monoclinic ZrO$_2$ (space group P2$_1$/c, no. 14), oxygen divacancy, charge +1, spin 1/2, on the O site with 4 Zr at a mean 2.21 Å and the O site with 3 Zr at a mean 2.09 Å, about C1 symmetry, nucleus: Zr with 5 O at 2.03 to 2.23 Å, 3.47 Å from the atom with the most spin by PBEsol on HSE06 geometries (remark: not checked against measurements) => ⁹¹Zr nuclear quadrupole coupling constant (NQCC) -45.5 MHz
HfZrO4 (space group Pc), F on O's site next to interstitial H, polar orthorhombic phase, Hf and Zr in alternate (001) planes, charge -1, spin 1/2, on the O site with 1 Hf and 2 Zr at a mean 2.11 Å, about C1 symmetry, nucleus: Zr with 1 H at 2.04 Å, 6 O at 2.06 to 2.55 Å and 1 F at 2.50 Å, 3.51 Å from the atom with the most spin by HSE06 (remark: not checked against measurements; this charge is never the stable one) => ⁹¹Zr nuclear quadrupole coupling constant (NQCC) 32.1 MHz, η$_Q$ 0.69